First-principles data

We ran HISS on a V_O–N pair near the orthorhombic HfO2(100)/amorphous SiO2 heterointerface (within orthorhombic-phase HfO2 at a distance of 0.7 Å from interface 1) (remark: one site in one model; the defect moves or rebonds away from this site; includes a wider rearrangement of the stack; its depth differs with its charge; the same calculation in HSE06 missed its lab check) and found that its ε(+5/+3) above the valence band of orthorhombic-phase HfO2 is 2.28 eV.